Computed values

- MgAs2O6 in P-31m: SevenNet-l3i5 (machine-learned potential) (remark: without LO-TO splitting) highest-frequency Γ mode without LO–TO splitting 692 cm^-1
- Sc3Sn in Pm-3m: DFT-r2SCAN Hill-averaged Poisson ratio 0.308, v_L (polycrystal) 4.830 km s⁻¹, transverse sound velocity v_t of the polycrystalline aggregate 2.546 km s⁻¹, elastic-constant Debye temperature T_D 298.0 K
- Mg2HgS3 in Fdd2, (0 1 0) face, film 12.1 angstroms in thickness: DFT-HSE06 E_surf 0.42 J/m2
- titanium(II) chloride in Fmm2, 2D sheet, 1L: DFT (LDA) electron affinity (EA) 3.50 eV
- LaAg5F8 in I-4m2, Cu_Ag defect (site 2 of 2), substituted fraction x = 1/10: DFT-HSE06 calculated widest band gap in the vicinity of the Fermi level 1.981 eV, calculated energy separation between the highest filled and lowest empty states 1.981 eV
- Cu2NiIn in Cmcm: DFT-r2SCAN D(E) averaged from about 0.4 eV below to about 0.4 eV above E_F 0.417 states/eV per atom, energy relative to the composition-weighted average of Cu3In and Ni3In in their P63/mmc forms -15.21 meV per atom
- Mo9NiSi6 in C2, neutral Si-on-Mo antisite (15-fold site), 32-atom cell: DFT-r2SCAN D(E) averaged from about 0.4 eV below to about 0.4 eV above E_F 0.576 states/eV per atom
- ZnTiO3 in Cmc21, (010) surface, 13.7 Å film: DFT-HSE06 electron affinity (EA) 3.05 eV
- InAl4N5 in I-4, Ge substituting for N (next to 3 Al and 1 In), 1 in 20: DFT-PBEsol total spin moment m_s of the cell 1 μ_B, largest atomic spin magnetic moment 0.218 μ_B
- Ga5BAs6 in P1, S_As defect (site 5 of 6), substituted fraction x = 1/24: DFT-r2SCAN (remark: doubtful) substitution energy 0.03 eV
- 1T-niobium(IV) sulfide in P-3m1, C_S defect, x_C = 2.78%: rVV10 (remark: doubtful: the cells may differ in a second way, such as a distortion that only some of them made, so their differences needn't come from the stated change) D(E) averaged from about 0.4 eV below to about 0.4 eV above E_F 0.495 states/eV per atom
- La6Ni4N6SbP3 in Amm2: DFT-PBEsol D(E) averaged from about 0.4 eV below to about 0.4 eV above E_F 0.336 states/eV per atom, energy relative to the composition-weighted average of La3Ni2N3P2 and La3Ni2N3Sb2 in their I4/mmm forms 14.09 meV per atom
- GeSeTe in Pmm2, 2D sheet, number of layers: 3: HSE06+D3(BJ) calculated band gap E_g 0.00 eV
- Al2Ge2O7 in P2_1/m, In_Ge defect (site 1 of 2), substituted fraction x = 1/8: DFT-r2SCAN total spin moment m_s of the cell 1 μ_B, largest atomic spin magnetic moment 0.433 μ_B
- PdSnSe3, 2D sheet: DFT-r2SCAN workfunction 5.26 eV
- chalcopyrite copper aluminium disulphide, Ti_Cu defect, substituted fraction x = 1/8: DFT-PBEsol (remark: doubtful: the moment doesn't fit the electron count, so bands are partly filled on this k-mesh) total spin moment m_s of the cell 2.852 μ_B, largest atomic spin magnetic moment 1.510 μ_B